At the r²SCAN level, tetragonal Au2InSn (P4/mmm) shows a volume of 21.3 Å³ per atom.